DFT results

| crystal | case | theory | remark | log10 of the net rate per site in s⁻¹ at 150 °C, ignoring competing reactions | log10 of the net rate per site in s⁻¹ at 250 °C, ignoring competing reactions | log10 of the net rate per site in s⁻¹ at 350 °C, ignoring competing reactions |
|---|---|---|---|---|---|---|
| clean ruthenium (0001) surface | reaction Hf(NMe2)4 → C8H23HfN4* + H* (by C-H scission; Hf(NMe2)4 = tetrakis(dimethylamido)hafnium) at a full inhibitor layer of trimethylamine (bound by NMe3 → C3H8N* + ½ H2; 3.2 per nm²), supercell area 1.57 nm², p_gas = 10 Pa | transition-state theory on rev-vdW-DF2//r2SCAN+rVV10 | not checked against measurements; assumes that the H is carried off; with estimated vibrations | -13.8 | -12.5 | -11.5 |